monoclinic Ni₃Ga₄(001) slab (No. 12), 9.3 Å film
functional: PET-OMat-S (machine-learned potential)
E_surf: 1.07 J m⁻²

Heusler Co₂FeSi(110) slab, 5.9 Å film
functional: r2SCAN
work function Φ: 4.81 eV